DFT results

## Zn2CdSeTe2 (Cm), (010) biaxial strain, ε = -2.4%
DFT-PBEsol results
volume: 27.1 A^3/atom